First-principles data

crystal & space group & theory & remark & result \\
\hline
Cu$_{3}$PSe$_{2}$S$_{2}$ & #5 & r²SCAN & - & volume per atom 18.7 Å³/atom \\
BiCo2BP2O10 & P21/m & r2SCAN+U & - & maximum local magnetic moment 2.63 Bohr magnetons; saturation magnetic polarisation J$_{s}$ 0.00 T; ferromagnetic stabilization energy relative to the lowest competing magnetic order -2 meV per magnetic atom \\
ThRhCd$_{2}$ & #63 & r²SCAN & - & heat of formation -0.55 eV/atom \\
WMnMg₂O₆ (0001) & R3 & r2SCAN+U & may be polar & γ$_{surf}$ 1.05 J/m² \\